Calculated properties

PET-OMAD-S (machine-learned potential) gives tellurium (Te) [R-3] (at 1 gigapascals) a wavenumber of the lowest-lying optical phonon at the Brillouin zone centre (negative if imaginary) of 68.30 cm^-1.
PBEsol gives the sodium aluminum vanadium oxide NaAlVO4 [I-4] a wavenumber of the lowest-lying optical phonon at the Brillouin zone centre (negative if imaginary) of 122.6 cm^-1.
r²SCAN gives orthorhombic palladium monosilicide (uniaxial strain ∥ [001]: -3.6%) a wavenumber of the lowest-lying optical phonon at the Brillouin zone centre (negative if imaginary) of 82.98 cm^-1.
PET-OMAD-S (machine-learned potential) gives the titanium molybdenum gallium carbide TiMo2GaC2 [P63/mmc] a wavenumber of the lowest-lying optical phonon at the Brillouin zone centre (negative if imaginary) of 63.84 cm^-1.
PBEsol gives WMoRu3Ir3 [Amm2] a wavenumber of the lowest-lying optical phonon at the Brillouin zone centre (negative if imaginary) of 116.8 cm^-1, a λep of 0.260 and an average distance an electron travels between collisions at 300 K of 12.20 nm.
r²SCAN predicts that Sc2CoIn [P4/mmm] (-1.5% biaxial strain in the (100) plane) has a wavenumber of the lowest-lying optical phonon at the Brillouin zone centre (negative if imaginary) of 126.1 cm^-1.
PBEsol predicts that Sr3Fe2O5 [Immm] (remark: doubtful) has a wavenumber of the lowest-lying optical phonon at the Brillouin zone centre (negative if imaginary) of 94.63 cm^-1.
SevenNet-l3i5 (machine-learned potential) gives Ti2CoIn intermetallic [F-43m] a wavenumber of the lowest-lying optical phonon at the Brillouin zone centre (negative if imaginary) of 121.8 cm^-1.
r²SCAN gives Ta4NiCo intermetallic [I422] (uniaxial strain ∥ [001]: +1%) a wavenumber of the lowest-lying optical phonon at the Brillouin zone centre (negative if imaginary) of 65.04 cm^-1.
r²SCAN gives Ir5Ru3 intermetallic [P4/mmm] a wavenumber of the lowest-lying optical phonon at the Brillouin zone centre (negative if imaginary) of 77.61 cm^-1.
LDA gives barium disilicide (BaSi2) [P6/mmm] (uniaxial strain ∥ [11-20]: +1%) a wavenumber of the lowest-lying optical phonon at the Brillouin zone centre (negative if imaginary) of -78.78 cm^-1.
r²SCAN gives stannic oxide (SnO2) [Pbca] (ε_biax = +0.5% in the (001) plane) a wavenumber of the lowest-lying optical phonon at the Brillouin zone centre (negative if imaginary) of 87.63 cm^-1.
PET-OMAD-S (machine-learned potential) predicts that Cu2HgPbSe2Te2 [Fmm2] has a wavenumber of the lowest-lying optical phonon at the Brillouin zone centre (negative if imaginary) of 33.74 cm^-1.
r²SCAN predicts that cadmium selenide (CdSe) [I4/m] has a wavenumber of the lowest-lying optical phonon at the Brillouin zone centre (negative if imaginary) of 27.23 cm^-1.
PBEsol predicts that Al5Bi2PSb2 [R3m] (ε_biax = +0.8% in the (0001) plane) has a wavenumber of the lowest-lying optical phonon at the Brillouin zone centre (negative if imaginary) of 27.85 cm^-1.
PBEsol gives rocksalt barium monoxide (ε_biax = -1% in the (001) plane) a wavenumber of the lowest-lying optical phonon at the Brillouin zone centre (negative if imaginary) of 51.23 cm^-1.